{"formula": "CaH2CdO2Cl2", "sg": "P3m1, trigonal", "case": "neutral calcium-on-cadmium antisite, 32-atom supercell, referenced to the pure elements", "xc": "r2SCAN", "defect formation enthalpy ΔHf [eV]": -4.31}
{"formula": "Cd8SSe7", "sg": "P3m1", "case": "neutral Cd vacancy (site 8 of 8), 48-atom cell, from the pure elements", "xc": "vdW-DF3-opt1", "remark": "doubtful: it includes the strain energy of another functional's geometry", "defect formation enthalpy ΔHf [eV]": 3.83}
{"formula": "Cd3Zn5S4Se4", "sg": "P3m1, trigonal", "case": "neutral selenium-on-sulfur antisite (site 1 of 4), 48-atom supercell, referenced to the pure elements", "xc": "PBEsol", "defect formation enthalpy ΔHf [eV]": 0.14}
{"formula": "Cs2BaSn2S4", "sg": "C2/m, monoclinic", "case": "neutral vacant cesium site, 27-atom supercell, referenced to the pure elements", "xc": "PET-OMAD-S (machine-learned potential)", "defect formation enthalpy ΔHf [eV]": 2.00}
{"formula": "AgCu4F8", "sg": "C2/m, monoclinic", "case": "neutral vacant fluorine site (site 1 of 3), 26-atom supercell, referenced to the pure elements", "xc": "BEEF-vdW", "remark": "doubtful: it includes the strain energy of another functional's geometry", "defect formation enthalpy ΔHf [eV]": 2.91}
{"formula": "K4AgAuP2", "sg": "C2/m, monoclinic", "case": "neutral vacant silver site, 32-atom supercell, referenced to the pure elements", "xc": "SevenNet-0 (machine-learned potential)", "defect formation enthalpy ΔHf [eV]": 0.87}
{"formula": "TiTaNb", "sg": "P3m1, trigonal", "case": "neutral tantalum-on-niobium antisite, 27-atom supercell, referenced to the pure elements", "xc": "HSE06", "remark": "doubtful: it includes the strain energy of another functional's geometry", "defect formation enthalpy ΔHf [eV]": 0.06}
{"formula": "LaZr2CrN4", "sg": "P21/m, monoclinic", "case": "neutral vacant chromium site, 32-atom supercell, referenced to the pure elements", "xc": "PBEsol", "defect formation enthalpy ΔHf [eV]": 0.69}
{"formula": "Hf5MoN6", "sg": "P-6m2, hexagonal", "case": "neutral vacant nitrogen site (site 2 of 3), 48-atom supercell, referenced to the pure elements", "xc": "HSE06", "remark": "doubtful: it includes the strain energy of another functional's geometry", "defect formation enthalpy ΔHf [eV]": 3.52}
{"formula": "PtPd9Ag2", "sg": "P4/mmm, tetragonal", "case": "neutral vacant silver site, 24-atom supercell, referenced to the pure elements", "xc": "PBEsol", "defect formation enthalpy ΔHf [eV]": 1.65}
{"formula": "Sr2Nb2O7", "sg": "C2/m", "case": "neutral Nb vacancy, 33-atom cell, from the pure elements", "xc": "SevenNet-l3i5 (machine-learned potential)", "defect formation enthalpy ΔHf [eV]": 12.42}
{"formula": "FrRuF6", "sg": "R-3m, rhombohedral", "case": "neutral native fluorine interstitial, 24-atom supercell, referenced to the pure elements", "xc": "HSE06", "defect formation enthalpy ΔHf [eV]": 1.06}
{"formula": "Zn6SSe5", "sg": "Pmm2, orthorhombic", "case": "neutral vacant selenium site (site 1 of 3), 24-atom supercell, referenced to the pure elements", "xc": "HSE06", "defect formation enthalpy ΔHf [eV]": 3.92}
{"formula": "HfTiSSe3", "case": "neutral vacant sulfur site in a sheet, 36-atom supercell, referenced to the pure elements", "xc": "PBEsol", "defect formation enthalpy ΔHf [eV]": 2.14}
{"formula": "Zr3S2Se4", "case": "neutral sulfur-on-selenium antisite (site 2 of 2) in a sheet, 27-atom supercell, referenced to the pure elements", "xc": "r2SCAN", "defect formation enthalpy ΔHf [eV]": -0.38}
{"formula": "SrIr2GaSn", "sg": "P4/nmm", "case": "neutral C interstitial, 30-atom cell, from the pure elements", "xc": "LDA", "remark": "doubtful: it includes the strain energy of another functional's geometry", "defect formation enthalpy ΔHf [eV]": 1.82}